{"formula": "amorphous SiO₂ surface bearing 4.1 OH groups per nm²", "case": "MoO2Cl2 adsorbed on a full inhibitor layer of (dimethylamino)dimethyl(3,3,3-trifluoropropyl)silane (bound by SiMe2(C2H4CF3)(NMe2) + H* → SiC5H10F3* + C2H7N; 2.1 per nm²), 1.45 nm² cell", "xc": "HSE06-D3(BJ)//r2SCAN+rVV10", "remark": "not checked against measurements; one patch of a glass that a learned potential made; the slab has a lower form", "non-dissociative adsorption energy (negative if bound) [eV]": -0.55}
{"formula": "amorphous HfO₂ surface bearing 6.7 OH groups per nm²", "case": "tris(methylcyclopentadienyl)yttrium adsorbed, 1.19 nm² cell, gas at 10 Pa", "xc": "transition-state theory on r2SCAN+rVV10", "remark": "not checked against measurements; crowded by its periodic images; one patch of a glass that a learned potential made", "log10 θ_mol,eq (fractional, non-reactive) at 250 °C": -0.9}
{"formula": "Si(100)-(2×1), with one H on each dimer atom, carrying the product of Mo(MeCp)(CO)2(NO) → Mo(MeCp)(CO)(NO)* + CO", "case": "reaction MoH(MeCp)(CO)(NO)* + H2 → MoH2(CO)(NO)* + MeCpH, 1.18 nm² cell, gas at 10 Pa", "xc": "transition-state theory on optB88-vdW//r2SCAN+rVV10", "remark": "not checked against measurements; a lower path may exist", "Arrhenius activation energy for reaction from the adsorbed state (250 °C) [eV]": 1.43, "log10 of the surface reaction rate constant relative to the adsorbed state, k in s⁻¹, T = 250 °C": -4.7, "log10(forward TOF / s⁻¹) at 250 °C, without the back reaction": -11.3}
{"formula": "bare (010) surface plane of NiSi (Pnma indexing, shortest cell edge along b)", "case": "reaction Hf(NEtMe)4 → Hf(NEtMe)3* + NEtMe* (with further changes of bonds; Hf(NEtMe)4 = tetrakis(ethylmethylamido)hafnium), 2.26 nm² cell", "xc": "r2SCAN+rVV10", "remark": "not checked against measurements; other bonds change too; the slab has a lower form", "E(adsorbed products) − E(separated reactants), with the surface annealed [eV]": -2.29}
{"formula": "bare Ru(0001)", "case": "tris(acetylacetonato)ruthenium adsorbed on a full inhibitor layer of bis(dimethylamino)dimethylsilane (bound by SiMe2(NMe2)2 → SiC6H17N2* + ½ H2; 1.9 per nm²), less one molecule per cell,, 1.57 nm² cell", "xc": "transition-state theory on rev-vdW-DF2//r2SCAN+rVV10", "remark": "not checked against measurements; it binds more strongly between the inhibitors; rates may be too high at low temperature; with estimated vibrations", "Arrhenius activation energy of molecular desorption at 250 °C [eV]": 1.07, "log10 of the molecular desorption rate constant in s⁻¹ at 150 °C": 6.8, "log10 of the molecular desorption rate constant in s⁻¹ at 250 °C": 9.2, "log10 of the molecular desorption rate constant in s⁻¹ at 350 °C": 10.9}
{"formula": "clean TiN(100) surface", "case": "reaction HfCl4 → HfCl3* + Cl* at a full inhibitor layer of ethanol (bound by EtOH → C2H5O* + ½ H2; 6.7 per nm²), 1.78 nm² cell, gas at 10 Pa", "xc": "transition-state theory on optB88-vdW//r2SCAN+rVV10", "remark": "not checked against measurements; from a constrained structure, not a true saddle; the top is only an upper limit; the top may be a constrained point on the way into the layer; with estimated vibrations", "log10 of the surface reaction rate constant relative to the adsorbed state, k in s⁻¹, T = 250 °C": -1.6, "log10 of the rate constant of the reverse reaction in s⁻¹ at 250 °C": -2.0, "log10 of the probability of reaction per gas-surface collision at 250 °C": -14.6}
{"formula": "clean tungsten (110) surface", "case": "WF6 adsorbed on a full inhibitor layer of acetic acid (bound by AcOH → C2H3O2* + ½ H2; 7.4 per nm²), less one molecule per cell,, 1.48 nm² cell", "xc": "rev-vdW-DF2//r2SCAN+rVV10", "remark": "not checked against measurements; the adsorbed precursor is ionized, so this holds only at about one per cell", "non-dissociative adsorption energy (negative if bound) [eV]": -0.99}
{"formula": "disordered RuO₂ layer on Ru(0001), with 3.8 OH per nm² (a model of ruthenium's native oxide)", "case": "reaction O-H* + HfCp(OMe)3 → O-Hf(OMe)3* + CpH (HfCp(OMe)3 = (cyclopentadienyl)trimethoxohafnium), 1.57 nm² cell", "xc": "r2SCAN+rVV10", "remark": "this method missed its lab check on barriers; one patch of a glass that a learned potential made", "apparent activation energy relative to the separated reactants [eV]": -1.09}
{"formula": "(0001) surface of wurtzite CoO bearing 5.7 bridging OH groups per square nanometre, representing cobalt native oxide", "case": "reaction O-H* + Ru(PhEt)(Et-chd) → O-Ru(PhEt)(Et-chd·H)* (Ru(PhEt)(Et-chd) = (1-ethyl-1,4-cyclohexadiene)(ethylbenzene)ruthenium), 1.40 nm² cell", "xc": "rev-vdW-DF2//r2SCAN+rVV10", "remark": "not checked against measurements; this method nearly closes the oxide's gap", "energy change of reaction from isolated reactants to adsorbed products [eV]": -0.29}
{"formula": "clean copper (111) surface", "case": "reaction HfI4 → HfI3* + I* at a full inhibitor layer of butylphosphonic acid (bound by BuPO3H2 → PC4H10O3* + ½ H2; 5.4 per nm²), less one molecule per cell,, 1.48 nm² cell, gas at 10 Pa", "xc": "transition-state theory on optB88-vdW//r2SCAN+rVV10", "remark": "not checked against measurements; a lower path may exist; from a constrained structure, not a true saddle; the inhibitors move aside, over an unknown barrier; the reference layer relaxed to a lower form; the top may be a constrained point on the way into the layer; with estimated vibrations", "log10 of the surface reaction rate constant relative to the adsorbed state, k in s⁻¹, T = 250 °C": -11.5}
{"formula": "amorphous MoO3 with 4.1 OH per nm² (a model of molybdenum's native oxide)", "case": "reaction O-H* + Ru(EtCp)2 → O-Ru(EtCp)* + EtCpH (Ru(EtCp)2 = bis(ethylcyclopentadienyl)ruthenium) at a full inhibitor layer of pyridine (bound by pyridine → C5H4N* + H*; 2.0 per nm²), 1.46 nm² cell, gas at 10 Pa", "xc": "transition-state theory on r2SCAN+rVV10", "remark": "not checked against measurements; a higher saddle may lie on the way; no saddle was found; one patch of a glass that a learned potential made; the products lie above the transition state; with estimated vibrations", "log10 of the probability of reaction per gas-surface collision at 250 °C": -12.1}
{"formula": "amorphous Al₂O₃ surface bearing 7.2 OH groups per nm²", "case": "reaction O-H* + MoO2(acac)2 → O-MoO2(acac)* + Hacac (MoO2(acac)2 = bis(acetylacetonato)dioxomolybdenum) at a full inhibitor layer of bis(dimethylamino)dimethylsilane (bound by SiMe2(NMe2)2 + H* → SiC4H12N* + C2H7N; 1.8 per nm²), 1.11 nm² cell", "xc": "rev-vdW-DF2//r2SCAN+rVV10", "remark": "not checked against measurements; a higher saddle may lie on the way; an unconfirmed saddle; crowded by its periodic images; one patch of a glass that a learned potential made; the slab has a lower form", "activation barrier relative to the adsorbed state [eV]": 0.94}
{"formula": "CoSi₂(111) terminating in a Si-Co-Si sandwich layer, without adsorbates", "case": "reaction Hf(NMe2)4 → C8H23HfN4* + H* (by C-H scission; Hf(NMe2)4 = tetrakis(dimethylamido)hafnium) at a full inhibitor layer of (dimethylamino)trimethylsilane (bound by SiMe3(NMe2) → SiC5H14N* + H*; 2.7 per nm²), 1.10 nm² cell, gas at 10 Pa", "xc": "transition-state theory on r2SCAN+rVV10", "remark": "not checked against measurements; from a constrained structure, not a true saddle; the final products' energy is unknown; with estimated vibrations", "log10(r_net / s⁻¹) per site at 150 °C, competing reactions neglected": -46.8, "log10(r_net / s⁻¹) per site at 250 °C, competing reactions neglected": -39.6, "log10(r_net / s⁻¹) per site at 350 °C, competing reactions neglected": -34.6}
{"formula": "bare cubic TaN(100), distorted versus amorphous Si3N4 with 4.3 NH2 and 4.3 NH per nm²", "case": "initial uptake of tris(acetylacetonato)ruthenium with no inhibitor, precursor at 10 Pa", "xc": "transition-state theory on r2SCAN+rVV10 (no better than guessing on published processes)", "remark": "this method missed its lab check on sticking probabilities; first steps on ideal surfaces, not a film's selectivity; one patch of a glass that a learned potential made; the slab has a lower form; this approach missed its lab check on selectivity; uptake on TaN(100) may be too high", "log₁₀(r(TaN(100))/r(Si₃N₄)), T = 150 °C": 14.2, "log₁₀(r(TaN(100))/r(Si₃N₄)), T = 250 °C": 13, "log₁₀(r(TaN(100))/r(Si₃N₄)), T = 350 °C": 12.1}
{"formula": "β-Si3N4(0001) with 6.0 Si-H and 6.0 NH per nm²", "case": "reaction N-H* + Ru(EtCp)2 → N-Ru(EtCp)* + EtCpH (Ru(EtCp)2 = bis(ethylcyclopentadienyl)ruthenium), 1.50 nm² cell", "xc": "HSE06-D3(BJ)//r2SCAN+rVV10", "remark": "not checked against measurements; other bonds change too", "E(separated products) − E(separated reactants) [eV]": 1.48}